Ag4TeO4S (P2_13), external pressure of 20 GPa / r²SCAN / CBM effective mass 0.36 m_e
MgZrIrAl (F-43m) / GGA-PBEsol / CBM effective mass 1.21 m_e
ordered Mg0.125Zn0.875O (Cm), biaxial ε∥ = +0.8%, (100) plane / GGA-PBEsol / CBM effective mass 0.17 m_e
CO2 (Cmce), at 2 GPa / r2SCAN+rVV10 (remark: doubtful: the result may have an error that comes from the set-up or the analysis) / CBM effective mass 0.95 m_e
ordered MoTe1.75Se0.25 (Cm), biaxial ε∥ = -1.2%, (100) plane / LDA (remark: doubtful) / CBM effective mass 0.52 m_e
HfTiNi2Si2 (R3m) / GGA-PBEsol / CBM effective mass 0.72 m_e
NaRhS2 (P-3m1) / r2SCAN+SOC / CBM effective mass 0.41 m_e
C6H8N2O2 (P2_1/c), external pressure of 8 GPa / r2SCAN+D3(BJ) / CBM effective mass 2.06 m_e
lead bromochloride (Cmmm), fixed CaBrCl cell / GGA-PBEsol / CBM effective mass 0.26 m_e
Mg4ZnSSe4 (P1), -1% uniaxial strain along [001] / HSE06 / CBM effective mass 0.20 m_e
Ca2TeF2 (P-3m1), biaxial ε∥ = -1%, (11-20) plane / r2SCAN+SOC / CBM effective mass 0.55 m_e
BaAu2SiSe4 (I222) / MS0 / CBM effective mass 0.29 m_e
C4H10Te (P1) / optB88-vdW / CBM effective mass 0.83 m_e
InGa6P7 (I-4m2), biaxial ε∥ = -1%, (110) plane / r²SCAN / CBM effective mass 0.32 m_e
I2Br (C2), -0.5% uniaxial strain along [100] / GLLB-SC / CBM effective mass 0.85 m_e
MgGa2Te4 (Aem2) / HLE16 (remark: doubtful) / CBM effective mass 0.30 m_e
As4SO7 (P-1) / r2SCAN+D3(BJ) / CBM effective mass 1.07 m_e
15R-zinc sulphide (R3m), -0.75% [0001] uniaxial strain / GGA-PBEsol / CBM effective mass 0.17 m_e [experiment: unstrained ZnS (hexagonal (C6v)): electron mass 0.28 m_e (single crystal)]
kyanite (Al2SiO5) (P-1), -2.4% biaxial strain in the (100) plane / GGA-PBEsol / CBM effective mass 0.41 m_e
beryllium selenide (P6_3/mmc), external pressure of 8 GPa / LDA / CBM effective mass 0.44 m_e
NaScAg2Cl6 (R3), external pressure of 6 GPa / HSE06 (remark: doubtful) / CBM effective mass 2.43 m_e
AgCa2GaTe4 (I-42m) / AK13 (remark: doubtful) / CBM effective mass 0.99 m_e
BiIn2FeO6 (R3) / r²SCAN (remark: not the ground state) / CBM effective mass 2.57 m_e
GaB4As3PSb (P1), biaxial ε∥ = -2%, (100) plane / r²SCAN / CBM effective mass 0.31 m_e